r2SCAN+rVV10 run on strained Si(001)-2x1:H (+1.5% in-plane, negative for compression), neutral N atom on Si's site, 2.44 nm² surface cell (remark: includes a rearrangement of the surface) finished: average N-host bond distance d_avg (surface atomic layer) = 1.99 angstrom, mean host–N bond length for substitutional N in the third atomic layer between the dimer rows = 1.85 angstrom, ⟨d(N–host)⟩, layer 3, under a dimer row = 1.82 angstrom, d̄(N–host), fourth layer, inter-row site = 1.85 angstrom, ⟨d(N–host)⟩, layer 4, under a dimer row = 1.84 angstrom, mean N-host bond distance (N in the 6th atomic layer) = 1.85 angstrom
r2SCAN + a Boltzmann size-effect model run on CaAg2 in Imma, (111) top surface, current along [1-10], single crystal with fully diffuse surfaces (remark: not checked against measurements; its bulk resistivity comes from a calculation that missed its lab check) finished: electrical resistivity at T = 295 K for a square cross-section interconnect line with 5 nm width = 47.3 μΩ-cm, electrical resistivity at T = 295 K for a square cross-section interconnect line with 10 nm width = 27.9 μΩ-cm, electrical resistivity at T = 295 K for a square cross-section interconnect line with 20 nm width = 18.1 μΩ-cm
LAK ΔSCF on r2SCAN geometries run on amorphous InGaZnO4 of low density (4.75 g/cm³), metal atom (of those within 4 Å) whose 1s level changes most at interstitial H (charge +1) (remark: not checked against measurements; a learned potential made the glass; some sites aren't minima in HSE06; some sites include a lasting rearrangement of the glass) finished: 1-standard-deviation spread of the Zn 2p XPS chemical shift over the 12 sites at which that atom is zinc = 0.31 eV
rev-vdW-DF2 run on BH3* on Mo(110) at an acac precoverage of 2.3 nm⁻², 1.75 nm² cell, acac: acetylacetonate (remark: the layer has a lower arrangement that the search missed) finished: Bader charge on the adsorbate (net) = -0.74 e, ΔWF on adsorption = -0.05 eV, wavenumber of the stiffest harmonic adsorbate mode = 2106 1/cm
PBEsol on rescaled r2SCAN geometries run on Ru2Si in Pnma, unsupported nanowire of diameter 0.87 nm with its axis along [100], made, 24 atoms per unit cell, composition Ru16Si8 (remark: not checked against measurements; partly reconstructed from the ideal cut) finished: excess energy with respect to bulk at 0 K = 1.043 eV per atom, excess energy normalized by the nominal surface area at 0 K = 2.81 J m-2
r2SCAN on HSE06 geometries run on C in Fd-3m, mercury on a lattice site (HgC), charge 0, spin 1, about C2v symmetry, nucleus: C with 4 C at 1.52 to 1.55 Å, 2.28 Å from the atom with the most spin, mean of 6 alike (remark: in a test radical the isotropic part was over 25% off the all-electron value) finished: A_iso(¹³C) = 17.7 MHz, dipolar ¹³C hyperfine coupling constant T (A∥ = a_iso + 2T) = 2.33 MHz
r2SCAN ΔSCF on HSE06 geometries run on 4H-SiC substrate with its polar faces covered by nitrided SiO2, N atom (bonded to 1 H at 1.03 Å and 3 Si at 1.91 to 1.95 Å; bonded to the added H; 0.8 Å into the 4H-SiC from the interface at the C face (000-1) of 4H-SiC) at interstitial H (charge +1; 0.2 Å into the amorphous SiO2 from the interface at the C face (000-1) of 4H-SiC) in a stack (remark: atoms' shifts narrowly missed their lab check; one small model of the interface) finished: ΔEB(N 1s) relative to the same atom in the defect-free system = 2.69 eV
r2SCAN ΔSCF run on amorphous Ga-Zn oxide (Ga:Zn = 2:1), O atom (of a hydroxyl; neighbours Ga at 1.89 Å (which has 4 O), Zn at 2.07 Å (4 O); H at 0.968 Å; 0.97 Å from the defect) at interstitial H (charge -1; as a hydroxyl; nearest metals Ga at 2.4 Å, Zn at 2.6 Å, Zn at 2.7 Å, Zn at 3.1 Å and Ga at 3.2 Å) (remark: a learned potential made the glass; metals trap two of the electrons; without the cell's charged background, about 0.2 eV higher per unit of positive charge) finished: O 1s BE shift vs. mean O BE of the defect-free film = 1.33 eV